When Li3AsO4 (trilithium arsenate) (Pmn21, no. 31) is calculated with MACE-MPA-0 (machine-learned potential), the volume is 11.1 Å³ per atom.